1. NaLiNb2O6 in R3, neutral Na-on-Li antisite, 40-atom cell: DFT (PBE) mean outward relaxation of the nearest neighbours around the defect 0.079 angstrom, maximum host-atom displacement 0.103 angstrom
2. Sb2SnTe4 in R-3m, neutral Sn vacancy (V_{Sn}), cell size N_atoms = 28: rev-vdW-DF2 mean outward relaxation of the nearest neighbours around the defect -0.061 angstrom, maximum host-atom displacement 0.276 angstrom